Computed values

With DFT (PBEsol), we obtain for vanadium(IV) oxide [P42/mnm, No. 136] (constrained to the NbO2 lattice) a mean distance between the vanadium site and the 6 closest atoms of 2.020 Å.
With r2SCAN meta-GGA, we obtain for V6CN5 [P2/m, No. 10] a mean distance between the vanadium site and the 6 closest atoms of 2.058 Å.
With DFT (PBE), we obtain for WVO4 [P2/c] a mean distance between the vanadium site and the 6 closest atoms of 2.042 Å.
Calculations on VWO5 [Cc, No. 9] with DFT (PBE) yield a mean distance between the vanadium site and the 6 closest atoms of 1.972 Å.
Calculations on VSnS4 [C2/m] with PBE+D3(BJ) yield a mean distance between the vanadium site and the 6 closest atoms of 2.388 Å.
With DFT (PBEsol), we obtain for HfZr4VN6 [Pm, No. 6] a mean distance between the vanadium site and the 6 closest atoms of 2.181 Å.
Calculations on TaVO5 [Pm] with DFT (PBE) yield a mean distance between the vanadium site and the 6 closest atoms of 1.939 Å.
With DFT (PBEsol), we obtain for VTi2ZrN4 [P2/m, No. 10] a mean distance between the vanadium site and the 6 closest atoms of 2.141 Å.
Calculations on VMn3O8 [C2/m] with DFT (PBE) (remark: doubtful) yield a mean distance between the vanadium site and the 6 closest atoms of 1.901 Å.
Calculations on CaVCl5 [C2/c] with DFT (PBEsol) yield a mean distance between the vanadium site and the 6 closest atoms of 2.346 Å.
Calculations on W2VS4Se2 [Cm] with PBE+D3(BJ) yield a mean distance between the vanadium site and the 6 closest atoms of 2.353 Å.
Calculations on VPtPd2Si4 [Pm, No. 6] with DFT (PBE) yield a mean distance between the vanadium site and the 6 closest atoms of 2.481 Å.
Calculations on HfVNb2N4 [P2/m, No. 10] with DFT-LDA yield a mean distance between the vanadium site and the 6 closest atoms of 2.109 Å.
Calculations on Ta2V2CN3 [C2/m, No. 12] with DFT (PBEsol) yield a mean distance between the vanadium site and the 6 closest atoms of 2.110 Å.
Calculations on VNb2N3 [C2/m] with r2SCAN meta-GGA yield a mean distance between the vanadium site and the 6 closest atoms of 2.121 Å.